First-principles data

Within r2SCAN+rVV10 shifted to the HSE06 gap, Rb2LaPuSe4 (P2/m) is found to have a refractive index n (λ → ∞) of 2.19, an ion-clamped dielectric constant of 4.81, a 589 nm refractive index of 2.34, a static electronic birefringence of 0.172, a birefringence Δn at 589 nm of 0.289 and a direct-transition absorption onset at α = 1 × 10⁴ cm⁻¹ of 2.43 eV.
Within r2SCAN+rVV10 shifted to the HSE06 gap, Tl5PS4Br2 (Amm2) is found to have a refractive index n (λ → ∞) of 2.45, an ion-clamped dielectric constant of 6.03, a 589 nm refractive index of 2.68, a static electronic birefringence of 0.128, a birefringence Δn at 589 nm of 0.215 and a direct-transition absorption onset at α = 1 × 10⁴ cm⁻¹ of 2.45 eV.